## H diffusion into the Mo(111) surface, weakest-bound adatom at 9.7 H/nm² coverage (5 per cell), other adatoms staying on the surface, most stable surface site → most stable site within 2.15 Å below the surface, tunneling neglected
RPBE + harmonic transition-state theory on rescaled rev-vdW-DF2 geometries and vibrations results
remark: not checked against measurements
decadic logarithm of the 200 °C rate coefficient in s⁻¹: -0.1
decadic logarithm of the 300 °C rate coefficient in s⁻¹: 2.2
decadic logarithm of the 400 °C rate coefficient in s⁻¹: 3.8